Calculated properties

formula  case  theory  remark  result
F interstitial at the coincidence-site-lattice interface between tetragonal WSi₂(110) and N-terminated TiN(111)  one impurity atom per 0.71 nm², near-coincidence match of 4:9 surface cells, in-plane rotation 0.2°, misfit accommodated by straining TiN 1.2% and 0.4%  DFT-r2SCAN  not checked against measurements; an idealized interface, with no sites tried inside the TiN  segregation energy at the most stable site, relative to an interstitial site in bulk WSi₂ (negative = favourable) -6.01 eV
5-layer stack of WSe2 in AbA BcB CbC BaB AbA stacking  stacking sequence read from the bottom up, capital letters denote anions  r²SCAN+rVV10  not checked against measurements  E_CBM(0.53 Γ→K) − E_vac (top side) -3.872 eV; layer 1 contribution to the CBM (layers counted from the bottom) 14 %; layer 2 contribution to the CBM (layers counted from the bottom) 31 %; layer 3 contribution to the CBM (layers counted from the bottom) 34 %; layer 4 contribution to the CBM (layers counted from the bottom) 16 %; layer 5 contribution to the CBM (layers counted from the bottom) 5 %
S at the Σ5 (001) twist grain boundary in fcc Rh  most stable site, one solute atom per 0.72 nm²  DFT-r2SCAN  -  nearest Rh neighbour distance from the S solute 2.23 Å; Bader charge of solute S -0.32 e; sulfur solute atomic volume from Voronoi analysis 14.0 Å3
dissociation of adsorbed WF₅ into WF₄* and F* on Si-terminated t-WSi₂(112) (tetragonal)  -  harmonic transition-state theory on r²SCAN+rVV10//rev-vdW-DF2  the same calculation in rev-vdW-DF2 missed its lab check on barriers; further bonds break past the saddle  base-10 logarithm of the forward reaction rate constant in s⁻¹ at 200 °C 11.7; base-10 logarithm of the forward reaction rate constant in s⁻¹ at 300 °C 11.9; base-10 logarithm of the forward reaction rate constant in s⁻¹ at 400 °C 12.0; log10 kb (s⁻¹ per site, unit coverages) at 300 °C 5.0
methylated amorphous SiO₂ with 2.8 × 10¹⁴ Si-CH₃/cm² and 1.4 × 10¹⁴ OH/cm² (SiOCH model)  (cyclopentadienyl)tris(dimethylamido)hafnium adsorbed, lateral cell area: 1.45 nm²  r²SCAN+rVV10  one patch of a glass that a learned potential made; the slab may have a lower form  shortest adsorbate–surface N–H distance (N of the adsorbate, H of the surface) 1.60 Å; maximum Hf-N bond strain in the molecule on adsorption 3 %; net Bader charge on the adsorbed molecule 0.10 e
thermal ALD of NiSi on Ni/Si-terminated NiSi(111) from Ni(Me-amd)2, then SiHCl3, then H2  doses: 10 Pa for 2 s then 100 Pa for 10 s then 100 Pa for 10 s, with 5 s purges, Me-amd: N,N'-dimethylacetamidinate  a mean-field microkinetic model on rev-vdW-DF2 (worse than guessing on published processes)  this model missed its lab check; growth from the precursor alone may be false; the precursor already loosens a ligand as it lands; the model has no sink for the precursor's carbon, so any that stays limits growth; by-products leave only because the model's crowding weakens their binding; unlimited, CVD-like growth from an endless supply of gas, off the film's composition, with solid C favoured  net Ni GPC at 200 °C 4.1 atoms/nm²; net Si GPC at 200 °C 0.00 atoms/nm²; net Ni GPC at 300 °C 320 atoms/nm²; net Si GPC at 300 °C 0.00 atoms/nm²; net Ni GPC at 400 °C 9800 atoms/nm²; net Si GPC at 400 °C 0.00 atoms/nm²
isolated neutral Ba–Tl atom pair  unrestricted formalism, lowest electronic state obtained  scalar-relativistic ωB97M-V  unlike r2SCAN's  number of excess majority-spin electrons at a distance of 0.8 Å 5; number of excess majority-spin electrons at a distance of 1 Å 3; number of excess majority-spin electrons at a distance of 2.2 Å 1
amorphous-phase Si₃N₄  reaction Si-N + NH3 → Si-NH2 + H-N of one molecule with one Si-N bond, breaking one 1.65 Å bond picked so that both TS and product lie low in energy, where the target Si has 4 bonds to N and the outgoing N has 3 to Si, the breaking one meeting the others at 118° and 132°  PBE0-D3(BJ) on r²SCAN+rVV10 geometries  a learned potential made the glass; the attacked bond doesn't fully break  theoretical Γ-point band gap of the cell at the transition state 5.16 eV; theoretical Eg(Γ) of the product cell 5.07 eV